Computed values

Task: estimate the DFT-r2SCAN result for the junction between (0001)-oriented hcp Ru and (111)-oriented fcc Ir (the lowest in energy of 3 small samples, listed from the bottom up, strained by up to 0.3%, close-packed rows parallel, with about 25% of the atoms exchanged at random between the two interfacial planes) (remark: the mixing is imposed, and needn't be stable).
Answer: Q_Bader/A of the lower Ru 3.4 e/nm² and net Bader charge of the upper Ir normalised to interface area -3.4 e/nm²

Q: What does DFT-r2SCAN give for the hcp Ru(0001) / 7 atomic planes of N-terminated rock-salt TiN(111) / bcc Mo(110) junction (listed from the bottom up, matched at 15:12:14 surface cells, strained by up to 3.8%, each crystal's close-packed rows turned from the last one's by 19° then 0°) (remark: an idealized interface)?
A: The Q_Bader/A of the lower Ru is 4.6 e/nm², the total Bader net charge of the TiN divided by cross-sectional area is -14.3 e/nm² and the net Bader charge of the upper Mo normalised to interface area is 9.7 e/nm².

Q: What does r2SCAN+rVV10 give for the hcp Ru(0001) / one sheet of graphene / fcc Rh(111) junction (listed from the bottom up, matched at 13:16:13 surface cells, strained by up to 0.8%, each crystal's close-packed rows turned from the last one's by 14° then 14°, taking the sheet's zigzag rows) (remark: an idealized interface; a layer is distorted or partly rebuilt)?
A: The Q_Bader/A of the lower Ru is 1.6 e/nm², the net Bader charge per area of the graphene is -2.5 e/nm² and the net Bader charge of the upper Rh normalised to interface area is 0.9 e/nm².

Task: estimate the DFT-r2SCAN result for the hcp Ru(0001) / 3 atomic planes of O-terminated rutile RuO2(100) / hcp Ru(0001) junction (listed from the bottom up, matched at 12:5:12 surface cells, strained by up to 3%, close-packed rows parallel) (remark: an idealized interface; a layer is distorted or partly rebuilt; a lower structure may exist).
Answer: Q_Bader/A of the lower Ru 5.2 e/nm², total Bader net charge of the RuO2 divided by cross-sectional area -10.2 e/nm² and net Bader charge of the upper Ru normalised to interface area 5.0 e/nm²